Simulation summary

## Sc3Co6P5 (space group Pmmn)
r²SCAN results
Sc 3d electron count per atom (filled states): 2.0
centre of gravity of the occupied Sc 3d states with respect to the Fermi energy: -2.68 eV
Co 3d electron count per atom (filled states): 8.0
centre of gravity of the occupied Co 3d states with respect to the Fermi energy: -2.19 eV
P 3p electron count per atom (filled states): 3.8
centre of gravity of the occupied P 3p states with respect to the Fermi energy: -4.97 eV